Computed values

pyrite-type RuS₂ (space group Pa3̄), structure from r2SCAN relaxation by LC-ωPBE => calculated band gap 6.64 eV; vs expt.: band gap 1.38 eV